First-principles data

When VCoRbSe3 in P2_1/m is calculated with r²SCAN (remark: With all its spins parallel, the crystal lies 81 meV per spin above this order in r2SCAN, which is far less than in the model. So its spins don't follow the model, and none of these values can be relied on), the mean spins with what they induce (Co) is 2.36 μB and the mean spins with what they induce (V) is 1.74 μB.